DFT results

the gas-phase dissociative ionization e⁻ + Ru(OMe)3 → Ru(OMe)2⁺ + OCH3 + 2 e⁻ was studied in r2SCAN-D4//ωB97X-D3(BJ) (remark: not checked against measurements; a ground state's spin is unsure), where its 0 K thermochemical limit for the reaction equals 10.52 eV.

the gas-phase dissociative electron attachment e⁻ + CoMe(CO) → Co(CO)⁻ + CH3 was studied in CCSD(T)//ωB97X-D3(BJ) (remark: not checked against measurements), where its 0 K thermochemical limit for the reaction equals 1.84 eV.